Task: estimate the optB88-vdW//rev-vdW-DF2 result for CHCHCHCHC on Al/Ir-terminated IrAl(110) (remark: the same calculation in rev-vdW-DF2 missed its lab check).
Answer: formation energy (against CH4(g) and H2(g)) 6.06 eV

Q: What does r2SCAN+rVV10//rev-vdW-DF2 give for SiF2I on the Si-terminated C49-TiSi2(021) surface (a < c < b) (remark: the same calculation in rev-vdW-DF2 missed its lab check; a pose with a barely broken bond is lower; some starts fell apart, so it may be short-lived)?
A: The formation energy (against HF(g), SiH4(g), HI(g) and H2(g)) is -4.23 eV.